{"compound": "aqueous [MoO2(C6H7O7)(OH)]", "system": "distorted octahedral, singlet, ligand bound by 1 alcohol O and 2 carboxyl O, protonated at carboxyl O ×3; ligand, in any protonation state: citrate", "method": "B3LYP-D4/C-PCM with no outer waters", "highest harmonic vibrational frequency [cm^-1]": 3759}
{"compound": "[RuO2F(OH)(H2O)] in water", "system": "trigonal bipyramidal, triplet", "method": "B3LYP-D4/C-PCM with no outer waters", "highest harmonic vibrational frequency [cm^-1]": 3769}
{"compound": "aqueous [FeCl(H2O)5]⁺ ion", "system": "octahedron, 2S+1 = 5", "method": "B3LYP-D4/C-PCM with no outer waters", "highest harmonic vibrational frequency [cm^-1]": 3831}
{"compound": "aqueous [Bi(OH)2(H2O)4]⁺", "system": "roughly octahedral, singlet", "method": "B3LYP-D4/C-PCM with no outer waters", "highest harmonic vibrational frequency [cm^-1]": 3847}
{"compound": "aqueous [Co(C2H2N3)(H2O)5]⁺", "system": "octahedral, quartet, ligand bound by 1 ring N; ligand, in any protonation state: 1,2,3-triazole", "method": "B3LYP-D4/C-PCM with no outer waters", "highest harmonic vibrational frequency [cm^-1]": 3827}
{"compound": "[In(C3H4N2)2(H2O)4]³⁺(aq)", "system": "octahedral, singlet, ligand bound by 2 ring N, protonated at ring N ×2; ligand, in any protonation state: imidazole", "method": "B3LYP-D4/C-PCM with no outer waters", "highest harmonic vibrational frequency [cm^-1]": 3803}
{"compound": "aqueous [Fe(C3H4N2)(H2O)5]²⁺", "system": "octahedral, quintet, ligand bound by 1 ring N, protonated at ring N; ligand, in any protonation state: imidazole", "method": "B3LYP-D4/C-PCM with no outer waters", "highest harmonic vibrational frequency [cm^-1]": 3834}
{"compound": "[Cu(C4H4O6)(H2O)2]- in aqueous media", "system": "roughly seesaw, singlet, ligand bound by 2 alcohol OH, protonated at coordinated alcohol O ×2; ligand, in any protonation state: L-tartrate", "method": "B3LYP-D4/C-PCM with no outer waters", "highest harmonic vibrational frequency [cm^-1]": 3802}
{"compound": "[SiO2(C6H5O)(OH)]²⁻(aq)", "system": "tetrahedral, singlet, ligand bound by 1 phenolic O; ligand, in any protonation state: phenolate", "method": "B3LYP-D4/C-PCM with no outer waters", "highest harmonic vibrational frequency [cm^-1]": 3814}
{"compound": "C2H4NO2⁻ in water", "system": "singlet, protonated at amide N; ligand, in any protonation state: acetohydroxamate", "method": "B3LYP-D4/C-PCM with no outer waters", "highest harmonic vibrational frequency [cm^-1]": 3520}
{"compound": "[MoO3F(H2O)]- in aqueous media", "system": "distorted trigonal bipyramidal, singlet", "method": "B3LYP-D4/C-PCM with no outer waters", "highest harmonic vibrational frequency [cm^-1]": 3840}
{"compound": "[In(H2O)6]³⁺(aq)", "system": "octahedral, S = 0", "method": "B3LYP-D4/C-PCM with no outer waters", "highest harmonic vibrational frequency [cm^-1]": 3789}
{"compound": "[Ti(SO4)2(H2O)4] in water", "system": "pentagonal bipyramidal, singlet, ligand bound by 3 sulfuryl O; ligand, in any protonation state: sulfate", "method": "B3LYP-D4/C-PCM with no outer waters", "highest harmonic vibrational frequency [cm^-1]": 3811}
{"compound": "[PbCl4(H2O)]²⁻(aq)", "system": "roughly square pyramidal, singlet", "method": "B3LYP-D4/C-PCM with no outer waters", "highest harmonic vibrational frequency [cm^-1]": 3563}
{"compound": "[Cr(NH3)(H2O)5]³⁺(aq)", "system": "octahedral, S = 3/2", "method": "B3LYP-D4/C-PCM with no outer waters", "highest harmonic vibrational frequency [cm^-1]": 3787}
{"compound": "aqueous [IrCl2(H2O)4]⁺ ion", "system": "octahedral, S = 0", "method": "B3LYP-D4/C-PCM with no outer waters", "highest harmonic vibrational frequency [cm^-1]": 3750}